At the DFT-PBEsol level, rhombohedral RbLi₂Bi (R3m) shows a formation energy of -0.47 eV atom⁻¹.
At the DFT (r2SCAN) level, PbCd$_3$Se$_2$S$_2$ (C2, #5) shows a hole effective mass (harmonic mean over directions) of 1.176 m_e, a highest Γ-point phonon frequency of the simulation cell of 284.1 1/cm and a mixing energy relative to PbCd$_3$Se$_4$ and PbCd$_3$S$_4$ in the I$\bar{4}$2m structure of -5.377 meV atom⁻¹.
At the HISS level, In4GaAs2Sb3 (R3m) shows a mean atomic volume of 30.5 A^3/atom.
According to DFT-PBEsol, CoCuAl (I4mm, #107) has a frequency of the lowest Γ-point optical mode (negative values denote imaginary frequencies) of 210.4 1/cm.
At the hybrid DFT (HSE06) level, MgZrTeO$_6$ (P312, #149) (+3% (11$\bar{2}$0) biaxial strain) shows a calculated min. direct gap of 4.407 eV, a strain energy of 9.417 meV atom⁻¹ and an average in-plane stress (tensile positive) of 2.664 GPa.
At the DFT (r2SCAN) level, Y$_2$Fe$_2$Ga (Immm, #71) shows a crystal density of 6.051 g/cc, an average distance from each atom to its closest neighbor of 2.682 Å, a unit-cell edge length a of 4.183 Å, a b of 5.338 Å, a c of 8.830 Å and an average Fe-site bond length (10 nearest neighbors) of 2.846 Å.
According to WC, Sc2InAlN4 (P2/m) (remark: doubtful) has a hole effective mass (harmonic mean over directions) of 0.463 m_e.
According to DFT (r2SCAN), Cd5MgS6 (C2/m) (remark: doubtful) has a static dielectric constant κ of 26.6.
At the PET-MAD-S 1.6 (machine-learned potential) level, InAlBP$_3$ (Cm, #8) shows a frequency of the lowest Γ-point optical mode (negative values denote imaginary frequencies) of 104.4 1/cm, a Tr(κ$_L$)/3 at room temperature of 26.32 W/(m K) and an average lattice thermal conductivity of the isotopically pure crystal at room temperature of 26.48 W/(m K).
According to DFT (r2SCAN), ZnIn$_3$AsTe$_4$ (P1, #1) (with the lattice vectors of ZnIn$_3$AsSe$_4$) has a static dielectric constant κ of 12.5.
At the hybrid DFT (HSE06) level, Pb$_2$Sn$_2$Se$_2$STe (Cm, #8) (+2% (001) biaxial strain) (remark: doubtful: the cells may differ in a second way, such as a distortion that only some of them made, so their differences needn't come from the stated change) shows an average distance from each atom to its closest neighbor of 2.898 Å.
At the DFT-PBEsol level, BeCu2GeSe3S (Cm) shows a formation energy of -0.39 eV atom⁻¹.